Computed values

- Cs2ScIO6 in Fm-3m: r2SCAN+rVV10 density 6.21 g/cm³, cohesive energy 4.09 eV/atom
- Cs2AgLuCl6 in Fm-3m: HSE06 hybrid DFT computed least direct gap 5.71 eV
- Na3Mn2SbO6 in C2/m: GGA-PBE net magnetic moment 0.00 μB/atom
- cubic BaFeO3 in Pm-3m: GGA-PBE density 6.50 g/cm³, energy above competing phases 113 meV/atom, cohesive energy 5.14 eV/atom, states at Fermi level 0.23 per eV per atom; vs measured: BaFeO3 (perovskite type): density 6.303 g/cm³ (X-ray cell volume)